Calculated properties

Calculations on AlIn2GaN4 in P-42m with GW (G0W0@PBE) yield a calculated band gap E_g of 1.45 eV.
With LDA, we obtain for a free-standing 2D crystal of BiSbTe3 in R3m, No. 160 (2-layer) a calculated band gap E_g of 0.43 eV.
Calculations on the (0001) surface of In in P63/mmc, No. 194 (5.5 Å slab) with PBEsol yield a calculated band gap E_g of 0.00 eV. Experimentally, bulk In (phase not stated) has a band gap of 0 eV (a metal, no gap).
With SCAN, we obtain for wurtzite CdS a calculated band gap E_g of 1.50 eV. Measurements on CdS (P63mc) find a band gap of 2.42 eV (bulk).
With PBE, we obtain for the (10-10) surface of MoW2 in P-3m1, No. 164 (15.4 Å slab) a calculated band gap E_g of 0.00 eV.
With r2SCAN, we obtain for a (111) film of CoSi2 (about 12 Å thick, with Cu for the outermost Si) a calculated band gap E_g of 0.00 eV.
Calculations on B1 MgSe with HSE06 yield a calculated band gap E_g of 2.64 eV. Measurements on MgSe (zinc blende, F-43m) find a band gap of 4.05 eV (300 K).
Calculations on TiSnSr2O6 in P4/mmm, No. 123 with HSEsol yield a calculated band gap E_g of 4.49 eV.
With HSE06, we obtain for the (11-20) surface of ordered SnS0.5Se0.5 in R-3m, No. 166 (4.1 Å slab) a calculated band gap E_g of 1.81 eV.
Calculations on a sheet of 2H-MoTe2 in P63/mmc (1 layer) with PBE0@PBE yield a calculated band gap E_g of 2.34 eV. In experiments on MoTe2 (P63/mmc), the optical gap is 1.1 eV (monolayer, direct).
With PBE, we obtain for Pd2TeSeS2 in P21, No. 4 a calculated band gap E_g of 0.00 eV.
With PBE0@PBE, we obtain for the (100) surface of Cs2Se3 in Cmc21, No. 36 (8.1 Å slab) a calculated band gap E_g of 2.70 eV.